Computed values

RbAuSe2 in P4/mbm by DFT (PBEsol) => mean electronic relative permittivity 7.664, long-wavelength refractive index (mean over directions) 2.768
Hf₂TiSnC₄ in P3m1, #156 by DFT (PBEsol) (remark: doubtful) => mean electronic relative permittivity 13.70, mean lattice thermal conductivity at 300 K 31.05 W/(m K), lattice thermal conductivity across the c axis at 300 K 40.58 W/(m K), lattice thermal conductivity along the c axis at 300 K 11.99 W/(m K), mean lattice thermal conductivity at 300 K with a single isotope of each element 33.96 W/(m K), long-wavelength refractive index (mean over directions) 3.702
anatase titanium dioxide in I4₁/amd, #141 by r2SCAN+D3(BJ)-ATM => mean electronic relative permittivity 6.009, long-wavelength refractive index (mean over directions) 2.451, birefringence (extraordinary less ordinary index) -0.092; vs experimental value: electronic permittivity = 6.25 (anatase, at 600 nm), refractive index = 2.6 (anatase, at 589 nm, single value), size of the birefringence = 0.073 (anatase, at 589 nm)
Sr₅S₄Te in I4/m, #87 by DFT (r2SCAN) => mean electronic relative permittivity 4.513, long-wavelength refractive index (mean over directions) 2.124, birefringence (extraordinary less ordinary index) 0.001